Simulation summary

With HSE06@PBE, we obtain for NaAsH₂ [#8] a calculated band-gap energy of 2.1 eV.
With WC, we obtain for Cu2CaSiS3Se [Cm] a calculated band-gap energy of 1.4 eV.